Within DFT (PBEsol), Sn1 Y1 Zr2 (No. 63) is found to have an average surface energy γ$_{avg}$ of the Wulff particle of 1.26 J m-2, a proportion of the equilibrium particle surface occupied by the dominant facet type of 39 %, an equilibrium morphology flatness of 1.65, an elongation of the equilibrium crystal habit of 1.01, a sphericity of the equilibrium crystal shape of 0.88 and a formation energy of a 5 nm nanoparticle of -0.252 eV per atom.